Simulation summary

- rhombohedral BaNiGa₂ [R3̄m, rhombohedral], (112̄0) slab, 4.1 Å thin film: r²SCAN+SOC computed band gap 0.0 eV
- monoclinic HfZrS₂Te₂ [P2/m, monoclinic], 2D form, number of layers: 2: r²SCAN+D3(BJ)-ATM computed band gap 0.0 eV
- orthorhombic Pb₄SnSe₂Te₃ [Imm2, orthorhombic], (010) slab, 12.6 Å thin film: HSE06 (remark: doubtful: the k-points may have missed a band edge, or a crossing of bands) computed band gap 1.4 eV
- Sn4GeTe5 [I4], (100) surface, 9.8 Å film: LDA computed band gap 0.8 eV